Formula	Space group	System	Theory	E_strain [meV per atom]	⟨σ_∥⟩ (tension positive) [GPa]
monoclinic HfGe₂SiO₈	Pm	-1.6% biaxial strain in the (001) plane	GGA-PBEsol	5.840	-5.971